{"compound": "reaction Ru(CH2CHCH2)2(cod)* → Ru(CH2CHCH2)2* + cod* on Ru(0001) precovered with 7.5 O per nm²", "system": "1.59 nm² cell, cod: 1,5-cyclooctadiene", "method": "harmonic transition-state theory on RPBE//rev-vdW-DF2", "remark": "may be too fast, as any rise to the separated fragments isn't counted", "log10 of the reactive uptake coefficient at 300 °C, excluding site blocking by the layer": -23.7}